{"compound": "a free-standing (101) film of 6 cation layers cut from tetragonal (P42/nmc) HfO2", "system": "indexed on a 3.6 × 3.6 × 5.2 Å cell, bare, doped with 1 N for O and 1 F for O per 45 Å² cell, dopants in the second cation layer", "method": "r2SCAN+rVV10", "remark": "not checked against measurements; includes the doped film's leaving its phase", "shortest F–N distance [Å]": 4.21, "average change in host bond vectors far from the dopant sites [Å]": 0.49}